InGaS2 in R3m, two-dimensional crystal, 2-layer by HSE06@PBE -> calculated band gap 2.25 eV
(001) Co2GeSi surface in P2_1, 13.5 Å thin film by LDA -> calculated band gap 0.00 eV
In2TeSe in R3m, sheet, 2 layers by PBE+D3(BJ) -> ionization potential 5.17 eV
LiMnS2 in R-3m by MACE-MPA-0 (machine-learned potential) (remark: not the ground state) -> lowest optical phonon at the zone centre (negative if imaginary) 130.0 cm⁻¹
Al2NP in R3m by PET-OMat-S (machine-learned potential) -> elastic constant C44 55.27 GPa
HfPtTe4 in C2/m by PBE+D3(BJ) -> volume 27.4 Å³/atom
In3GaSe3S in Pm, two-dimensional crystal, 2-layer by r²SCAN+rVV10 (remark: doubtful) -> electron affinity 4.47 eV
Bi2Te3 in R-3m, sheet, 1 layer by LDA -> electron affinity 4.56 eV [observed: Bi2Te3 (R-3m): electron affinity 5.2 eV]
HgMgS2, thin (110)-oriented layer, ~11 Å thick ({100} of the parent cubic lattice), outermost Hg replaced by Be by PBEsol -> density of states within about 0.2 eV of the Fermi level 0.048 states/eV per atom
Cs2GaBSe6 in P21 by SevenNet-0 (machine-learned potential) -> volume 33.4 Å³/atom
LaYAl2O6 in R32 by HSE06@PBE -> calculated band gap 6.68 eV
RbAuBr3 in C2/m by MS2 (remark: doubtful: it includes the strain energy of another functional's geometry) -> formation energy -0.94 eV/atom
(111) cubic BaCl2 surface, 8.4 Å thin film by LDA -> ionization potential 7.27 eV
(10-10) hcp Ir surface in P6_3/mmc, 7.1 Å thin film by vdW-DF-C09 -> surface energy 3.37 J/m2
(110) BeSnP2 surface in I-42d, 9.5 Å thin film by BLYP -> ionization potential 5.02 eV
Hf2ZrTiO8 in I-4 by GW (G0W0@PBE) -> calculated band gap 5.38 eV